First-principles data

* Cu1 Sc1 Sr1 Te3 (P21/m), (010) surface, film 6.3 angstroms in thickness: r2SCAN+rVV10 E_surf 0.78 J m-2
* Ga1 Nb1 Zr1 (P4/nmm), (100) surface, film 5.7 angstroms in thickness: r²SCAN E_surf 2.27 J m-2
* Co1 Si2 W1 Zr1 (I-4m2), (100) surface, film 7.5 angstroms in thickness: BEEF-vdW (remark: doubtful: it includes the strain energy of another functional's geometry) E_surf 2.11 J m-2
* Mg1 Pb3 S5 Sn1 (R3m), (11-20) surface, film 4.0 angstroms in thickness: GGA-PBEsol E_surf 0.24 J m-2
* Ca2 Mg1 O3 (P-3m1), (11-20) surface, film 6.5 angstroms in thickness: rev-vdW-DF2 (remark: doubtful: it includes the strain energy of another functional's geometry) E_surf 1.62 J m-2
* Ir5 Rh1 (Amm2), (110) surface, film 5.8 angstroms in thickness: HSE (remark: doubtful: it includes the strain energy of another functional's geometry) E_surf 2.71 J m-2
* PdBiTe (P213), (001) surface, 13.3 Å film: GGA-PBEsol E_surf 0.55 J m-2
* Cd2 Mg1 Se5 Sn2 (R3m), (11-20) surface, film 6.1 angstroms in thickness: r²SCAN (remark: doubtful: it includes the strain energy of another functional's geometry) E_surf 0.52 J m-2
* Al6 Ir5 Rh1 (Cmmm), (010) surface, film 12.7 angstroms in thickness: HSE (remark: doubtful: it includes the strain energy of another functional's geometry) E_surf 2.06 J m-2
* Ca3 Ga1 Zn2 (P-3m1), (10-10) surface, film 13.3 angstroms in thickness: r²SCAN (remark: doubtful: it includes the strain energy of another functional's geometry) E_surf 0.90 J m-2
* B1 N1 Ti2 (Cmcm), (100) surface, film 6.2 angstroms in thickness: DFT-LDA (remark: doubtful: it includes the strain energy of another functional's geometry) E_surf 3.40 J m-2
* C1 Si1 Ti3 (Pnma), (001) surface, film 11.8 angstroms in thickness: GGA-PBEsol E_surf 2.57 J m-2
* Ga2 Ru2 Sc1 (P4/mbm), (100) surface, film 7.0 angstroms in thickness: HSE (remark: doubtful: it includes the strain energy of another functional's geometry) E_surf 2.11 J m-2
* Ir1 O4 Ti1 (I41md), (110) surface, film 9.3 angstroms in thickness: GGA-PBEsol E_surf 1.50 J m-2
* Ti5VGa6 (Immm), (001) surface, 11.7 Å film: r2SCAN+D3(BJ)-ATM E_surf 1.74 J m-2
* Ta1 W3 (Immm), (100) surface, film 9.5 angstroms in thickness: SOGGA (remark: doubtful: it includes the strain energy of another functional's geometry) E_surf 4.42 J m-2
* YZrGe (P4/nmm), (100) surface, 8.3 Å film: GGA-PBEsol E_surf 1.61 J m-2
* Al2 As4 B1 In1 (R3m), (11-20) surface, film 5.9 angstroms in thickness: PET-OMAD-S (machine-learned potential) E_surf 0.47 J m-2
* Hf1 Mg3 N6 Ti2 (C2/m), (010) surface, film 13.8 angstroms in thickness: DFT-LDA (remark: doubtful: it includes the strain energy of another functional's geometry) E_surf 2.72 J m-2
* Au1 La1 (Pnma), (001) surface, film 5.9 angstroms in thickness: r²SCAN E_surf 1.02 J m-2
* AuIn8 (I4/mmm), (101) surface, 8.2 Å film: GGA-PBEsol E_surf 0.45 J m-2
* Ca1 Sb1 (R3m), (11-20) surface, film 4.8 angstroms in thickness: GGA-PBEsol E_surf 0.66 J m-2
* SmTl (Pm-3m), (110) surface, 5.5 Å film: SevenNet-l3i5 (machine-learned potential) E_surf 0.54 J m-2
* Sc2PtPdGa4 (Amm2), (010) surface, 8.4 Å film: GGA-PBEsol E_surf 1.64 J m-2
* Cd2 Hg1 Te3 (Imm2), (100) surface, film 9.2 angstroms in thickness: HSE E_surf 0.19 J m-2
* Ir1 Pt8 (I4/mmm), (110) surface, film 17.6 angstroms in thickness: GGA-PBEsol E_surf 2.19 J m-2
* Bi1 Cu1 Sr1 (P63/mmc), (11-20) surface, film 9.2 angstroms in thickness: GAM (remark: doubtful: it includes the strain energy of another functional's geometry) E_surf 0.47 J m-2
* Cd1 S2 Zn1 (P-4m2), (100) surface, film 5.9 angstroms in thickness: PET-OMat-S (machine-learned potential) E_surf 0.40 J m-2
* Al1 Cl1 Hg1 S1 (P3m1), (11-20) surface, film 9.1 angstroms in thickness: r2SCAN+D3(BJ)-ATM E_surf 0.34 J m-2
* Au1 Ba1 Sc1 (P4/nmm), (100) surface, film 12.0 angstroms in thickness: PET-OMAD-S (machine-learned potential) E_surf 0.67 J m-2
* Au3 Sn2 Sr1 (C2/m), (110) surface, film 9.2 angstroms in thickness: HISS (remark: doubtful: it includes the strain energy of another functional's geometry) E_surf 0.66 J m-2
* Ag3 Cu7 (P4/mmm), (101) surface, film 11.2 angstroms in thickness: EAM (force field) E_surf 1.40 J m-2